formula  space group  system  theory  remark  result
m-ZrO2  -  substitutional Ge impurity at the Zr site next to a substitutional N impurity at the O site, charge 0, spin 1/2, on the O site with 3 Zr at a mean 2.09 Å, about C1 symmetry, nucleus: Zr with 6 O at 2.03 to 2.27 Å and 1 N at 2.28 Å, 2.28 Å from the atom with the most spin  DD-PBE0 on HSE06 geometries  this charge is never the stable one; the isotropic part is numerically unsure by about 3 MHz; the isotropic part lacks core polarization  a_iso(⁹¹Zr) 13.6 MHz
otherwise H-covered diamond(111)  -  reaction CH3* + H* → CH4(g) (recombinative desorption) at two neighbouring top atoms (C-CH3 and C-H), 0.88 nm² cell  RPBE//r2SCAN+rVV10  not checked against measurements; a structure isn't fully relaxed  reaction energy to the adsorbed products, before desorption 2.48 eV; desorption energy of the gaseous byproduct -0.04 eV
wurtzite AlN  P63mc  Ga on Al's site next to Zn on Al's site, charge -1, atom: Ga with 4 N at 1.91 to 1.96 Å, part of the defect  PBEsol ΔSCF on r2SCAN geometries  such values missed their lab check, which had only other elements  ΔEB(Ga 2p) relative to Ga_Al (q = 0) -0.60 eV
hexagonal BN  -  substitutional Al impurity at the B site next to a substitutional Si impurity at the B site, at the measured lattice, charge 0, spin 1/2, about C1 symmetry, nucleus: Al with 4 N at 1.75 to 2.07 Å, part of the defect, 2.78 Å from the atom with the most spin  DD-PBE0 on HSE06 geometries  the isotropic part lacks core polarization  isotropic ²⁷Al HFCC -3.88 MHz; ²⁷Al anisotropic hyperfine constant b (A∥ = a + 2b) 0.64 MHz
amorphous gallium-zinc oxide (1:1 Ga:Zn)  -  O atom (bonded to 3 Ga and 1 Zn; 3.14 Å from the defect) at an O vacancy holding one H (charge -1; as H on metal; the missing O was bonded to 2 Ga and 1 Zn; nearest metals Ga at 1.2 Å, Ga at 1.7 Å, Zn at 2.7 Å, Ga at 3.5 Å and Zn at 3.6 Å)  r2SCAN  not checked against measurements; a learned potential made the glass; metals trap two of the electrons; without the cell's charged background, about 0.2 eV higher per unit of positive charge; with the core hole its sign may differ  O 1s binding energy shift in the initial-state approximation, relative to the O mean in the pristine film 1.09 eV; O 1s binding energy shift in the initial-state approximation, relative to the same atom without the defect -0.16 eV
Zr substituting for Cu at the (101)[010] symmetric tilt grain boundary in θ-CuAl2  -  substituting for Cu 1.2 Å from the boundary plane, one solute atom per 0.92 nm²  r2SCAN  not checked against measurements; a lower structure of the clean boundary exists; may depend strongly on the coverage; it has split into two defects; the solute relaxes over 1 Å off that site  E_seg vs. substitutional solute in bulk CuAl2 (E_seg < 0: segregation favored) -1.36 eV
diamond-cubic Ge  Fd-3m, no. 227  substitutional Br impurity, charge state +1  HSE06 (partly with r2SCAN force constants) + T-matrix  not checked against measurements; rough, as its electronic state depends on the k-points; rough, as an atom is too loosely held to be harmonic  lowest resonant phonon-scattering frequency, sharp or broad, from the scattering phase shifts 1.4 THz
bulk AlAs (F-43m) in which 3.12% of the aluminum sites are occupied by tin (impurity density 6.8×10²⁰ cm⁻³)  -  periodically doped with neutral impurities, r2SCAN cell parameters from before doping, excluding SOC  LAK on r2SCAN geometries  not checked against measurements; its carriers are neither clearly free nor bound  CBM weight on Sn 5.5 %; conduction band edge spin splitting (minority minus majority) 0.011 eV
monoclinic HfO2  P21/c  Si on Hf's site next to Sn on Hf's site, charge +1, spin 1/2, about C1 symmetry  r2SCAN on HSE06 geometries  -  net unpaired spin on all hafnium atoms combined -0.02 electrons; net unpaired spin on all oxygen atoms combined 1.02 electrons; net unpaired spin on all silicon atoms combined -0.01 electrons; net unpaired spin on all tin atoms combined 0.00 electrons
clean (0001) surface of Co  -  reaction F* + H* → HF (ligand's removal by adsorbed hydrogen; following HF → F* + H*), 0.84 nm² surface cell  rev-vdW-DF2//r2SCAN+rVV10  not checked against measurements  E_act 1.24 eV; barrier for the back reaction of the adsorbed products 0.47 eV
dissociation step [Pd(C2H3O2)(H2O)3]⁺ = [Pd(C2H3O2)(OH)(H2O)2] + H⁺ (aqueous)  -  ligand, in any protonation state: acetate  PBE0-D3(BJ)/SMD//B3LYP-D4 with no outer waters and a literature proton hydration energy  the same calculation in ωB97M-V/SMD missed its lab check; the method's mean absolute error on like measurements is 4.1 log units  acidity constant pK_a at 25 °C 3.9
OH/Si(111) at 1 ML coverage (one OH atop each surface Si)  -  gain peak (mostly the O-H stretch of OH bonded to Si) in the infrared difference spectrum (after less before, reacting groups only, field normal to the surface, 20 cm-1 line width) of the step O-H* + HfCl4 → O-HfCl3* + HCl, cell area 1.2 nm²  r2SCAN+rVV10  an idealized termination; the product may have lower forms  harmonic frequency 3787 cm-1